Simulation summary

We ran PET-OMat-S (machine-learned potential) on the (100) surface of In2AlSb2As (Imm2) (6.6 Å film) and found that its surface energy σ is 0.43 J/m^2.

When the (10-10) surface of Ti2CN (R-3m) (5.2 Å film) is calculated with PET-OMat-S (machine-learned potential), the surface energy σ is 3.32 J/m^2.